First-principles data

Task: estimate the PET-OMat-S (machine-learned potential) result for orthorhombic Sc2Ni2Sn [Immm, #71] (remark: without LO-TO splitting).
Answer: highest-frequency Γ mode without LO–TO splitting 258 1/cm

Q: What does hybrid DFT (HSE06) give for tetragonal Y3PdZn2 [P4/mmm, #123]?
A: The wavenumber of the lowest-lying optical phonon at the Brillouin zone centre (negative if imaginary) is 71.29 1/cm.